Simulation summary

Compound & Space group & Case & Method & Maximum distance from Bi to its first-shell neighbors [angstrom] \\
\hline
LuBiO₄ & P2₁/c, #14 & uniaxial [001] strain of +1% & HSE06 & 2.140 \\